{"formula": "CoFe₂", "sg": "Fmmm, no. 69", "case": "(001) biaxial strain, ε_∥ = -3%, ε_⊥ = 0", "xc": "MEAM (force field)", "energy relative to the unstrained cell [meV/atom]": 31.60, "mean in-plane stress, positive in tension [GPa]": -15.88}
{"formula": "Ge4SSe3", "sg": "Pm", "case": "-1% biaxial strain in the (001) plane", "xc": "LDA", "remark": "doubtful: the k-points may have missed a band edge, or a crossing of bands", "hole mass (harmonic mean over directions) [m_e]": 0.577}